First-principles data

PBEsol predicts that Pt6S7O (No. 155) has a formation energy of -0.2 eV/atom.
optPBE-vdW predicts that Co12NiPd3 (P-6m2) (remark: doubtful: it includes the strain energy of another functional's geometry) has a formation energy of 0.1 eV/atom.
MACE-MPA-0 (machine-learned potential) gives Mn3FeC4 (No. 25) a volume of 9 Å³/atom.
r2SCAN gives ordered AlP0.5As0.5 (No. 187) a formation energy of -0.4 eV/atom.
HSE06 predicts that Zn2OS (110) (No. 122) (5.2 Å thick layer) has an ionization energy of 6.7 eV.
PET-OMat-S (machine-learned potential) predicts that Hf4ZnGa (101) (No. 124) (8.1 Å thick layer) has a surface energy of 1.7 J/m2.
optPBE-vdW predicts that neutral V_Ba (site 2 of 2) in Ba2NiGe (No. 160) (28-site supercell) has a density of states within about 0.4 eV of the Fermi level of 0.921 states/eV per atom.
r²SCAN+D3(BJ)-ATM gives SrTcO3 (110) (No. 12) (10.4 Å thick layer) a surface energy of 1.0 J/m2.
LDA predicts that neutral Te_S (site 3 of 3) in ordered GaTe0.5S0.5 (No. 8) (relative to the pure elements, supercell of 36 atoms) (remark: doubtful: it includes the strain energy of another functional's geometry) has a formation energy of 0.7 eV.
HSE06+D3 predicts that ZrGeSeTe3 (No. 36) has a theoretical band gap of 1.0 eV.
r²SCAN-L predicts that Ta4VNi (No. 38) (remark: doubtful: it includes the strain energy of another functional's geometry) has an energy of mixing from V5Ni and Ta5Ni in the Cmmm structure of 2.441 meV/atom.
PET-MAD-S 1.6 (machine-learned potential) predicts that TiIrSi (No. 187) has a shear modulus (Hill average) of 76.57 GPa, a Young's modulus (Hill average) of 200.9 GPa, an elastic constant C11 of 345.4 GPa, an elastic constant C12 of 225.7 GPa, an elastic constant C13 of 49.94 GPa and an elastic constant C33 of 308.1 GPa.
HSE06 gives LaIrZn (No. 62) a density of states within about 0.4 eV of the Fermi level of 0.428 states/eV per atom.
MGGAC gives In2F3 (110) (No. 12) (8.2 Å thick layer) a theoretical smallest direct gap of 2.741 eV.
HSE06 predicts that Hf2Se3 (No. 11) (remark: doubtful: the step to a band edge, which was taken from another method's bands, may not hold here) has a theoretical gap between filled and empty levels of 0.045 eV.
SCAN predicts that W2CrPdN (P4/mmm) has a density of states within about 0.4 eV of the Fermi level of 0.803 states/eV per atom.